N in place of one Ni atom 4.3 Å below the Al-terminated NiAl(100) surface (N relaxes off the site) was studied in r²SCAN+rVV10 on rescaled rev-vdW-DF2 geometries (remark: the same calculation in rev-vdW-DF2 missed its lab check on pure metals; the clean slab may be magnetic), where its substitution energy (N taken from gaseous NH3 minus 3/2 H2, Ni returned to ferromagnetic solid Ni) equals 2.38 eV.
Within RPBE on rescaled rev-vdW-DF2 geometries, one P atom filling a single Ni vacancy 0.5 Å beneath the Ni/Si-terminated (111) facet of NiSi (indexed with b < a < c, P off-site after relaxation) (remark: the same calculation in rev-vdW-DF2 missed its lab check on pure metals) is found to have a substitution energy (P taken from gaseous PH3 minus 3/2 H2, Ni returned to ferromagnetic solid Ni) of 0.73 eV and a segregation energy (from the like site 4.0 Å deep, negative if this site is favored) of -1.92 eV.
a single Ag_Si defect 0.6 Å beneath the Si-terminated (111) surface of C54-TiSi2 (cell edges a₀ < b₀ < c₀) was studied in RPBE on rescaled rev-vdW-DF2 geometries (remark: the same calculation in rev-vdW-DF2 missed its lab check on pure metals; the clean surface is partly reconstructed; metastable, as a structure with a displaced host atom lies lower), where its substitution energy (Ag taken from solid Ag, Si returned to solid Si) equals 0.87 eV and its segregation energy (from the like site 4.4 Å deep, negative if this site is favored) equals -1.07 eV.
Within r²SCAN+rVV10 on rescaled rev-vdW-DF2 geometries, one I atom in Ir(111) (substitutional site, top surface layer) (I moves off-site on relaxation) (remark: the same calculation in rev-vdW-DF2 missed its lab check on pure metals; metastable, as the impurity lies lower away from the site) is found to have a substitution energy (I taken from gaseous HI minus ½ H2, Ir returned to solid Ir) of -0.44 eV and a segregation energy (from the like site 4.4 Å deep, negative if this site is favored) of -5.22 eV.
Within r²SCAN+rVV10 on rescaled rev-vdW-DF2 geometries, P substituting for one Si atom at a depth of 4.4 Å in Si-terminated tetragonal MoSi2(112) (remark: the same calculation in rev-vdW-DF2 missed its lab check on pure metals) is found to have a substitution energy (P taken from gaseous PH3 minus 3/2 H2, Si returned to solid Si) of -0.06 eV.
Within RPBE on rescaled rev-vdW-DF2 geometries, one Cl atom filling a single Al vacancy 2.2 Å beneath the Al/Ir-terminated (110) facet of IrAl (remark: the same calculation in rev-vdW-DF2 missed its lab check on pure metals) is found to have a substitution energy (Cl taken from gaseous HCl minus ½ H2, Al returned to solid Al) of 6.60 eV and a segregation energy (from the like site 4.4 Å deep, negative if this site is favored) of -0.97 eV.
Within BEEF-vdW on rescaled rev-vdW-DF2 geometries, B substituting for one Cu atom at a depth of 5.4 Å in Cu(100) (remark: the same calculation in rev-vdW-DF2 missed its lab check on pure metals) is found to have a substitution energy (B taken from gaseous BH3 minus 3/2 H2, Cu returned to solid Cu) of 1.04 eV.
B in place of one Rh atom 1.8 Å below the Rh(100) surface (B relaxes off the site) was studied in rev-vdW-DF2 (remark: this method missed its lab check on pure metals), where its substitution energy (B taken from gaseous BH3 minus 3/2 H2, Rh returned to solid Rh) equals -0.71 eV and its segregation energy (from the like site 3.7 Å deep, negative if this site is favored) equals -0.92 eV.